Task: estimate the r²SCAN result for the (010) surface of MgTiN$_{2}$ (space group Pnma, No. 62).
Answer: r2SCAN energy change on adsorption of CH$_{4}$ without dissociation -0.10 eV

Task: estimate the PBE0 result for LiBeVO$_{4}$ (space group I$\bar{4}$, No. 82).
Answer: calculated E$_{g}$^dir 6.27 eV, density 2.81 g/cm^3 and decomposition energy ΔE$_{d}$ (compound minus competing phases) 27 meV/atom

Q: What does r2SCAN+rVV10 give for Al2Ge2TeO10 (space group P42/mnm)?
A: The electron density-of-states effective mass is 0.39 m₀, the density of states effective mass of holes m$_{dh}$ is 1.48 m₀, the minimum energy separation to the next conduction band for states near the CBM is 0.53 eV, the m*$_{e}$ along the lightest axis is 0.40 m₀, the maximum directional electron effective mass is 0.41 m₀ and the energy separation between the CBM and the opposite-spin conduction band edge is 0.00 eV.

Task: estimate the r2SCAN+rVV10 result for the (001) surface of Rb$_{2}$SrB$_{3}$CN$_{2}$ (space group C2, No. 5).
Answer: surface energy 0.1 J/m²

Q: What does HSE06 give for SrIn$_{2}$S$_{4}$ (space group Cccm, No. 66)?
A: The calculated E$_{g}$^dir is 3.29 eV and the calculated SOC-corrected band gap is 3.24 eV.

Q: What does r²SCAN give for NaCa3TaO6 (space group R-3c) (elements: metals)?
A: The formation energy of the most stable exchange antisite pair is 0.85 eV.

Q: What does r²SCAN give for the (001) surface of ordered RuSn$_{0.25}$Ge$_{0.5}$Si$_{0.25}$ (space group P1, No. 1)?
A: The surface energy is 1.7 J/m².

Task: estimate the r2SCAN+D4 result for In$_{2}$Se$_{7}$ (space group P2$_{1}$/c, No. 14).
Answer: density 4.82 g/cm^3 and decomposition energy ΔE$_{d}$ (compound minus competing phases) 65 meV/atom

Q: What does r²SCAN give for FeAlGe (space group I4mm)?
A: The volume is 13 Å³/atom.

Q: What does HSE06 give for Mg$_{2}$ZnBeTe$_{4}$ (space group I$\bar{4}$, No. 82)?
A: The calculated E$_{g}$^dir is 3.08 eV.

Task: estimate the r²SCAN result for the (11$\bar{2}$0) surface of La$_{7}$YO$_{12}$ (space group P3m1, No. 156).
Answer: surface energy 1.1 J/m²

Q: What does r²SCAN give for the (0001) surface of KZr$_{2}$AsS$_{2}$ (space group P$\bar{3}$m1, No. 164) (remark: on (0001), next to K and S)?
A: The adsorption energy ΔE$_{ads}$ of H$_{2}$ dissociated into neighboring fragments, calculated with r2SCAN is 1.36 eV.

Task: estimate the r²SCAN result for Mg$_{2}$PtGa (space group F$\bar{4}$3m, No. 216).
Answer: formation energy from the elements -0.5 eV/atom

Q: What does r2SCAN+rVV10 give for BaTaN$_{2}$ (space group P2$_{1}$/m, No. 11)?
A: The volume is 17 Å³/atom.

Q: What does r2SCAN+rVV10 give for CdSnAs$_{2}$ (space group Cmmm, No. 65)?
A: The total magnetic moment per atom is 0.0 μB/atom.

Q: What does HSE06 give for NaCaSbO$_{4}$ (space group P2$_{1}$/c, No. 14)?
A: The calculated electronic band gap is 4.6 eV.

Q: What does r²SCAN give for In8Ga6AlMoF32 (space group P2/m)?
A: The density is 4.50 g/cm^3, the decomposition energy ΔE$_{d}$ (compound minus competing phases) is 60 meV/atom and the energy of cohesion is 4.11 eV/atom.

Task: estimate the r²SCAN result for Hf$_{2}$Ni$_{3}$Si$_{4}$ (space group Cmce, No. 64).
Answer: density 8.98 g/cm^3, decomposition energy ΔE$_{d}$ (compound minus competing phases) -4 meV/atom, energy of cohesion 5.80 eV/atom and N(E$_{F}$) 0.33 per eV per atom

Q: What does r2SCAN+rVV10 give for Ba$_{3}$Ag$_{4}$ (space group C2/m, No. 12)?
A: The bulk modulus K is 26 GPa.

Task: estimate the r²SCAN result for CaSc$_{2}$O (space group P4/nmm, No. 129).
Answer: largest atom-resolved magnetic moment 0.64 μ_B, saturation magnetisation μ_0M_s 0.00 T, Fermi-level spin polarization magnitude 0.00 % and lowest energy among non-FM spin configurations, referenced to FM -26.5 meV per magnetic atom

Task: estimate the r²SCAN result for HgAl$_{8}$B$_{14}$ (space group P$\bar{6}$m2, No. 187).
Answer: formation energy from the elements 0.0 eV/atom

Q: What does r²SCAN give for the (10$\bar{1}$1) surface of Th$_{2}$(CN$_{2}$)N$_{2}$ (space group P$\bar{3}$m1, No. 164) (remark: on (10−11), next to N and Th)?
A: The dissociative adsorption barrier of gas-phase H$_{2}$ (r2SCAN) is 0.36 eV, the r2SCAN E$_{act}$ for H$_{2}$_ads dissociation is 0.46 eV, the transition-state energy E$_{TS}$ for dissociative adsorption of H$_{2}$ (r²SCAN) is 0.36 eV and the adsorption energy ΔE$_{ads}$ of H$_{2}$ dissociated into neighboring fragments, calculated with r2SCAN is 0.03 eV.

Q: What does r²SCAN give for ScIn$_{2}$O$_{2}$ (space group R$\bar{3}$m, No. 166)?
A: The formation energy from the elements is -2.2 eV/atom.

Task: estimate the r2SCAN+rVV10 result for CaRh(OH)Te2 (space group R3m).
Answer: rigidity modulus 23.1 GPa and Young modulus 60.7 GPa